{"formula": "amorphous SiO₂ with 4.1 OH/nm²", "case": "reaction O-H* + MoO2Cl2 → O-MoO2Cl* + HCl at a full inhibitor layer of pivalic acid (bound by tBuCOOH + OH* → C5H9O2* + H2O; 2.8 per nm²), 1.45 nm² supercell, gas pressure 10 Pa", "xc": "transition-state theory on ωB97M-V//r²SCAN+rVV10", "remark": "not checked against measurements; one patch of a glass that a learned potential made; the slab has a lower form; with estimated vibrations", "Arrhenius activation energy of the reaction from the adsorbed state (400 °C) [eV]": 0.73, "log10 of the rate constant of the reaction from the adsorbed state in s⁻¹ (400 °C)": 7.8, "log10 of the reverse rate constant in s⁻¹ (400 °C)": 10.8, "log10 of the reaction probability per collision (400 °C)": -4.7}
{"formula": "OH- and NH-terminated β-Si₃N₄(0001) (6.0 OH/nm², 6.0 NH/nm²)", "case": "reaction O-H* + Mo(C6H6)2 → O-Mo(C6H6)(C6H6·H)*, 1.50 nm² supercell, gas pressure 10 Pa", "xc": "transition-state theory on rev-vdW-DF2//r²SCAN+rVV10", "remark": "this method missed its lab check on sticking probabilities; a lower path may exist; the slab has a lower form", "Arrhenius activation energy of the reaction from the adsorbed state (250 °C) [eV]": 1.43, "log10 of the rate constant of the reaction from the adsorbed state in s⁻¹ (250 °C)": -1.2, "log10 of the reverse rate constant in s⁻¹ (250 °C)": 4.5}
{"formula": "amorphous HfO2 with 6.7 OH per nm²", "case": "reaction O-H* + Hf(OtBu)4 → O-Hf(OtBu)3* + tBuOH (Hf(OtBu)4 = tetrakis(tert-butoxo)hafnium) at a full inhibitor layer of butanethiol (bound by BuSH + OH* → C4H9S* + H2O; 3.3 per nm²), less one molecule per cell,, 1.19 nm² cell, gas at 10 Pa", "xc": "transition-state theory on r²SCAN+rVV10", "remark": "not checked against measurements; an unconfirmed saddle; crowded by its periodic images; one patch of a glass that a learned potential made; with estimated vibrations", "Arrhenius activation energy of the reaction from the adsorbed state (250 °C) [eV]": 0.21, "log10 of the prefactor of the reaction from the adsorbed state in s⁻¹ (250 °C)": 10.4, "log10 of the rate constant of the reaction from the adsorbed state in s⁻¹ (250 °C)": 8.4}
{"formula": "clean (110) facet of W", "case": "reaction MoOF4 → MoF4* + O* at a full inhibitor layer of butanethiol (bound by BuSH → C4H9* + S* + ½ H2; 2.7 per nm²), 1.48 nm² supercell, gas pressure 10 Pa", "xc": "transition-state theory on optB88-vdW//r²SCAN+rVV10", "remark": "not checked against measurements; an unconfirmed saddle; the inhibitors move aside, over an unknown barrier; with estimated vibrations", "Arrhenius activation energy of the reaction from the adsorbed state (400 °C) [eV]": 0.73, "log10 of the rate constant of the reaction from the adsorbed state in s⁻¹ (400 °C)": 7.8, "log10 of the reverse rate constant in s⁻¹ (400 °C)": 9.9, "log10 of the forward rate per site in s⁻¹, ignoring the reverse reaction (400 °C)": 4.2}
{"formula": "bare Ru(0001)", "case": "reaction Ru(EtCp)(dmpd) → C14H19Ru* + H* (by C-H scission; Ru(EtCp)(dmpd) = (2,4-dimethylpentadienyl)(ethylcyclopentadienyl)ruthenium) at a full inhibitor layer of butanethiol (bound by BuSH → C4H9S* + ½ H2; 5.7 per nm²), less one molecule per cell,, 1.57 nm² cell, gas at 10 Pa", "xc": "transition-state theory on rev-vdW-DF2//r²SCAN+rVV10", "remark": "not checked against measurements; a higher saddle may lie on the way; with estimated vibrations", "Arrhenius activation energy of the reaction from the adsorbed state (250 °C) [eV]": 2.52, "log10 of the rate constant of the reaction from the adsorbed state in s⁻¹ (250 °C)": -10.3, "log10 of the reverse rate constant in s⁻¹ (250 °C)": 10.0, "log10 of the reaction probability per collision (250 °C)": -25.0}
{"formula": "amorphous Ta₂O₅ with 4.7 OH/nm²", "case": "reaction O-H* + Ru(tmm)(CO)3 → O-Ru(CO)3(tmm·H)* (Ru(tmm)(CO)3 = tricarbonyl(trimethylenemethane)ruthenium) at a full inhibitor layer of butanethiol (bound by BuSH + OH* → C4H9S* + H2O; 3.1 per nm²), less one molecule per cell,, 1.27 nm² supercell, gas pressure 10 Pa", "xc": "transition-state theory on ωB97M-V//r²SCAN+rVV10", "remark": "not checked against measurements; an unconfirmed saddle; one patch of a glass that a learned potential made; the slab has a lower form; with estimated vibrations", "Arrhenius activation energy of the reaction from the adsorbed state (250 °C) [eV]": 0.83, "log10 of the rate constant of the reaction from the adsorbed state in s⁻¹ (250 °C)": 4.4, "log10 of the reverse rate constant in s⁻¹ (250 °C)": 4.2, "log10 of the forward rate per site in s⁻¹, ignoring the reverse reaction (250 °C)": 0.1}
{"formula": "bare TiN(100)", "case": "reaction Ru(dmbd)(CO)3 → Ru(CO)3* + dmbd* (Ru(dmbd)(CO)3 = tricarbonyl(2,3-dimethylbutadiene)ruthenium), 1.16 nm² cell, gas at 10 Pa", "xc": "transition-state theory on optB88-vdW//r²SCAN+rVV10", "remark": "r2SCAN+rVV10 missed its lab check on sticking probabilities; from a constrained structure, not a true saddle; with estimated vibrations", "Arrhenius activation energy of the reaction from the adsorbed state (250 °C) [eV]": 0.59, "log10 of the rate constant of the reaction from the adsorbed state in s⁻¹ (250 °C)": 7.4, "log10 of the reverse rate constant in s⁻¹ (250 °C)": -4.0, "log10 of the reaction probability per collision (250 °C)": 0.0}
{"formula": "clean, unfunctionalized surface of amorphous Al₂O₃", "case": "reaction SiMe3(NMe2) → SiMe3* + NMe2* (SiMe3(NMe2) = (dimethylamino)trimethylsilane), 1.11 nm² supercell, gas pressure 10 Pa", "xc": "transition-state theory on optB88-vdW//r²SCAN+rVV10", "remark": "r2SCAN+rVV10 missed its lab check on sticking probabilities; one patch of a glass that a learned potential made", "Arrhenius activation energy of the reaction from the adsorbed state (250 °C) [eV]": 0.42, "log10 of the rate constant of the reaction from the adsorbed state in s⁻¹ (250 °C)": 8.1, "log10 of the reverse rate constant in s⁻¹ (250 °C)": 4.3, "log10 of the forward rate per site in s⁻¹, ignoring the reverse reaction (250 °C)": 4.3}
{"formula": "clean (111) facet of Cu", "case": "reaction MoO2Cl2 → MoO2Cl* + Cl* at a full inhibitor layer of ethanol (bound by EtOH → C2H5O* + ½ H2; 4.7 per nm²), less one molecule per cell,, 1.48 nm² supercell, gas pressure 10 Pa", "xc": "transition-state theory on r²SCAN+rVV10", "remark": "not checked against measurements; the inhibitors move aside, over an unknown barrier; with estimated vibrations", "Arrhenius activation energy of the reaction from the adsorbed state (400 °C) [eV]": 0.28, "log10 of the prefactor of the reaction from the adsorbed state in s⁻¹ (400 °C)": 13.2, "log10 of the rate constant of the reaction from the adsorbed state in s⁻¹ (400 °C)": 11.1, "log10 of the reverse rate constant in s⁻¹ (400 °C)": 10.2, "log10 of the forward rate per site in s⁻¹, ignoring the reverse reaction (400 °C)": 4.2}
{"formula": "amorphous TiO₂ with 4.1 OH/nm²", "case": "reaction O-H* + MoO2Cl2 → O-MoO2Cl* + HCl at a full inhibitor layer of trimethoxy(propyl)silane (bound by Si(nPr)(OMe)3 + H* → SiC5H13O2* + CH4O; 2.0 per nm²), less one molecule per cell,, 1.46 nm² supercell, gas pressure 10 Pa", "xc": "transition-state theory on r²SCAN+rVV10", "remark": "not checked against measurements; one patch of a glass that a learned potential made; with estimated vibrations", "Arrhenius activation energy of the reaction from the adsorbed state (400 °C) [eV]": 1.02, "log10 of the prefactor of the reaction from the adsorbed state in s⁻¹ (400 °C)": 12.8, "log10 of the rate constant of the reaction from the adsorbed state in s⁻¹ (400 °C)": 5.2, "log10 of the reverse rate constant in s⁻¹ (400 °C)": 10.2, "Arrhenius activation energy of desorption of the gaseous product (400 °C) [eV]": 0.34, "log10 of the prefactor of desorption of the gaseous product in s⁻¹ (400 °C)": 15.0}